r²SCAN predicts that a Σ11(113) grain boundary in Rh with S in hole 1 has a grain boundary segregation energy per defect of -0.78 eV and a grain boundary excess volume of 1.14 angstrom.
r²SCAN gives the Mo Σ3(112) grain boundary with S substituted at the loose site (2× supercell) a grain boundary segregation energy per defect of -1.05 eV, a GB energy of -0.0100 J m-2, a grain boundary excess volume of 0.588 angstrom and a specific resistance of 1.129 fΩ m².
r2SCAN (VASP, cutoff ev: 450, mesh ang: 32) predicts that a Σ11(113) grain boundary in Co with B in hole 1 has a grain boundary segregation energy per defect of -1.62 eV and a GB energy of -1.98 J m-2.
r2SCAN (our DFT code, on a learned potential's structure, mesh ang: 32) predicts that the Σ5(310) grain boundary of Cu doped interstitially with S at site 1 has a grain boundary segregation energy per defect of -0.73 eV and a GB energy of 0.39 J m-2.
PET-MAD (a learned potential, grain ang: 15, relaxed ang: 10) predicts that the Cu Σ11(113) GB in a 3× cell co-doped with C (interstitial site 1 plus loose substitutional site) and S (tight substitutional site) has a grain boundary segregation energy per defect of -0.61 eV and a grain boundary excess volume of 1.07 angstrom.
r2SCAN (our DFT code, on a learned potential's structure, mesh ang: 24) predicts that a Σ3 (112) twin boundary in tungsten with silicon replacing the host atom at the spacious site has a grain boundary segregation energy per defect of -0.23 eV.
r²SCAN predicts that Ir Σ11(113) GB + Si_i (site 1) + H_Ir (tight site) has a grain boundary segregation energy per defect of -0.6 eV, a GB energy of -0.98 J m-2, a grain boundary excess volume of 1.22 angstrom and a specific resistance of 0.791 fΩ m².
r2SCAN (our DFT code, on a learned potential's structure, mesh ang: 32) predicts that a (10-13) grain boundary in Ru with C in hole 1 has a grain boundary segregation energy per defect of -1.11 eV.